Formula	Symmetry	System	Method	Remark	Result
CdHg3Te4	Amm2	Bi substituting for Hg (site 1 of 2), 1 in 12	PET-MAD-S 1.6 (machine-learned potential)	-	substitutional energy 0.54 eV
orthorhombic Zn5Se2Te3	Imm2, no. 44	-	DFT (r2SCAN)	-	harmonic average of the effective mass of holes over crystal directions 0.385 m0
monoclinic LuYO4	Cm, no. 8	-	DFT (r2SCAN)	-	atomic volume 12.5 Å3/atom
monoclinic MgMnBi2S4Br2	C2/m, no. 12	point defect As_S (4-fold site), substitution level 1/12	PBEsol+DMFT	not the ground state	largest lasting magnetic moment of any d shell in the paramagnetic regime 4.801 Bohr magnetons; largest equal-time local magnetic moment of any d shell 4.822 Bohr magnetons
CsAgCl3	I4/mmm	neutral Ag vacancy (4-fold site), 40-atom cell, from the pure elements	hybrid DFT (HSE06)	doubtful: it includes the strain energy of another functional's geometry	formation energy E_f 1.78 eV
cubic RhCoZnSn	F-43m, no. 216	point defect Mn_Co, x_Mn = 25%	hybrid DFT (HSE06)	-	mean density of states in a window of roughly ±0.4 eV centred on E_F 0.259 states/eV per atom; electron spin polarization in an energy window around E_F -4.18 %; maximum atom-resolved spin moment 4.232 Bohr magnetons
NiIn2Te4	I-4	-	DFT (PBEsol)	-	mean density of states in a window of roughly ±0.4 eV centred on E_F 0.668 states/eV per atom
orthorhombic LiLaGe2	Pnma, no. 62	point defect Si_Ge (4-fold site), substitution level 1/16	HISS	-	mean density of states in a window of roughly ±0.4 eV centred on E_F 0.196 states/eV per atom